According to r²SCAN, Sc2GeS5 in P-1 has a formation energy of -1.46 eV/atom.
At the r2SCAN+rVV10 level, a (0 1 1)-oriented surface of AlAgTeSe in I212121 shows a surface energy of 0.44 J/m2.
At the r²SCAN level, Zn2GeO4 in I-42d shows a shear modulus of 40 GPa and a Young's modulus of 108 GPa.
According to r²SCAN, a (1 0 2)-oriented surface of strontium magnesium silicide SrMg2Si2 in I4/mmm has a work function of 3.12 eV.